Simulation summary

## alpha-Al2O3, Nb(Al) defect, charge +1, spin 1/2, about C1 symmetry, nucleus: Al with 6 O at 1.84 to 1.99 Å, 3.54 Å from the atom with the most spin
DFT-HSE06 results
quadrupole coupling eQVzz/h of ²⁷Al: -3.37 MHz
field-gradient asymmetry η: 0.76
net spin on the atom (in its Voronoi cell): 0.005 electrons
net s spin on the atom (in its PAW sphere): 0.002 electrons
net p spin on the atom (in its PAW sphere): 0.003 electrons
net d spin on the atom (in its PAW sphere): 0.001 electrons

## AlN, Sn(Al) defect, charge 0, spin 1/2, about Cs symmetry, nucleus: Al with 4 N at 1.88 to 1.89 Å, 3.06 Å from the atom with the most spin, mean of 2 alike
DFT-HSE06 results
remark: this charge is never the stable one
quadrupole coupling eQVzz/h of ²⁷Al: -2.11 MHz
field-gradient asymmetry η: 0.68
net spin on the atom (in its Voronoi cell): 0.002 electrons
net s spin on the atom (in its PAW sphere): -0.001 electrons
net p spin on the atom (in its PAW sphere): -0.001 electrons